First-principles data

crystal  case  method  remark  result
surface reaction CHCHCH_ads → C2H2_ads + CH_ads over Co(0001)  -  rev-vdW-DF2  this method missed its lab check; the saddle has no imaginary mode on a rigid slab; DFT didn't follow the whole path  forward activation barrier from the adsorbed reactant 0.64 eV
tetragonal rutile tin(IV) oxide  Co at the Sn position, M_tot = 1 μ_B at q = 0, M_tot = 2 μ_B at q = -1, metastable state at q = -1  HISS  a lower electronic state was found; such values missed their lab check  Franck–Condon shift dFC in charge state 0, from the geometry of charge state -1 0.90 eV; S (q = 0, from the q = -1 geometry) 17; effective phonon frequency ħΩ for charge state 0 in the 0/-1 configuration coordinate diagram 47 meV; Franck–Condon shift dFC in charge state -1, from the geometry of charge state 0 1.06 eV; S (q = -1, from the q = 0 geometry) 19; effective phonon frequency ħΩ for charge state -1 in the 0/-1 configuration coordinate diagram 49 meV
Si diffusion in bulk hcp Ru  -  RPBE  the same calculation in r2SCAN missed its lab check  Si_Ru–V_Ru pair migration barrier 1.64 eV
β-Si3N4(0001) with 6.0 NH2/nm² and 6.0 NH/nm²  band of the Si-N stretch of NH bonded to Hf and Si (mixed with the twist of NH2 bonded to Hf and Si; one mode per cell) at the reacting site after the step N-H* + N-Hf(NH2)3* → (N)2Hf(NH2)2* + NH3 (earlier: HfCl4 binds at N-H and loses Cl as HCl, then NH3 replaces the grafted group's Cl with NH2, releasing HCl (three times)), cell area 1.5 nm²  r2SCAN+rVV10  the product may have lower forms  average interatomic distance in the bonds that stretch 1.727 Å; Cartesian interatomic force constant along the bond 17.5 eV/Å²; contrib. of named motion to band 22 %